## ZnInGaO4 [R3m], Cr on Ga's site, ordered model, charge +1, 2 unpaired electrons, no free-carrier scattering, 1e20 defects/cm³, 300 K, relaxation-time approximation
PBEsol (partly with r²SCAN force constants) + T-matrix and Boltzmann transport results
remark: the same calculation in r2SCAN missed its lab check on dopants that give free carriers; the defect's scattering is probably a little low; leaves out scattering by the defect's spin or reorientation; the real, disordered material conducts heat much less well
phonon mean free path Λ corresponding to a normalized cumulative thermal conductivity of 50%: 170 nm